Within DFT-LDA, the (111) surface of Hf$_{3}$Si (Pm$\bar{3}$m, No. 221) (film thickness 12.2 Å) (remark: doubtful: it includes the strain energy of another functional's geometry) is found to have a surface energy σ of 1.9 J/m². The (010) surface of MgAg$_{2}$SiSSe$_{3}$ (Cm, No. 8) (film thickness 12.2 Å) was studied in r2SCAN meta-GGA, where its surface energy σ equals 0.5 J/m².